First-principles data

At the r²SCAN level, a Zn atom (bonded to 5 O; to 4 O without the defect; 3.02 Å from the defect) at an O vacancy (charge +2; the missing O was bonded to 2 In and 2 Zn; nearest metals Zn at 2.0 Å, Zn at 2.4 Å, In at 2.4 Å, In at 2.7 Å and Zn at 3.0 Å) in amorphous indium gallium zinc oxide with an atomic ratio of In:Ga:Zn = 5:1:6 (remark: such values missed their lab check; a learned potential made the glass; the sign means little, as η is near 1) shows a ⁶⁷Zn quadrupolar coupling constant C_Q of -24.8 MHz and an asymmetry parameter η of the electric field gradient tensor of 0.92.

At the HSE06 + transition-state theory with a kT/h prefactor level, an As atom with a dangling bond and two back bonds to Ga near the boundary between Al2O3 and As-terminated (001) GaAs (0.7 Å into the GaAs from interface 1, the upper As-terminated (001) face of GaAs against Al2O3, total charge 0, reaction: among the atoms of As• + H2O, a step that breaks O-H and forms As-H and Al-O) (remark: one path at one site in one model; a more direct path may be much lower; the reactants have a lower arrangement; not checked against measurements) shows a log10 of the ZPE-corrected forward rate constant in s⁻¹ at 125 °C of 9.2 and a log10 of the ZPE-corrected forward rate constant in s⁻¹ at 400 °C of 11.0.